Crystal; Symmetry; Functional; Result
TaVIr₂Ge₂; Pm, no. 6; r²SCAN; bandgap (r2SCAN, SOC not included) 0.60 eV
Ti₄Nb₂Mn; C2/m, no. 12; r²SCAN; "plasma frequency 3.60 eV; root-mean-square Fermi velocity 2.72 ×10⁵ m/s; resistivity–mean free path product (ρλ) 11.0 ×10⁻¹⁶ Ω m²; minimum unscreened plasma frequency 2.50 eV; largest principal plasma frequency 4.93 eV; ρ × λ (best axis) 6.12 ×10⁻¹⁶ Ω m²"